Q: What does HSE06 give for the (001) surface of K2NiF4 (space group I4/mmm) (19.4 Å film) (remark: not the ground state)?
A: The largest atomic spin magnetic moment is 1.768 μ_B.